Calculated properties

gaseous Li(OAc), name: (acetato)lithium | ωB97M-V//ωB97X-D3(BJ) (remark: more diffuse functions might bind the anion more) | Li 2s contribution to the orbital occupied by the extra electron at the optimized anion geometry 68 % | fraction of the excess-electron orbital not spanned by the occupied free-atom shells at the anion equilibrium geometry 29 % | √⟨r²⟩ of the excess-electron orbital at the anion's equilibrium structure 4.2 Å
gaseous Li(allyl), name: (allyl)lithium | ωB97M-V//ωB97X-D3(BJ) (remark: more diffuse functions might bind the anion more) | Li 2s contribution to the orbital occupied by the extra electron at the optimized anion geometry 73 % | fraction of the excess-electron orbital not spanned by the occupied free-atom shells at the anion equilibrium geometry 24 % | √⟨r²⟩ of the excess-electron orbital at the anion's equilibrium structure 4.1 Å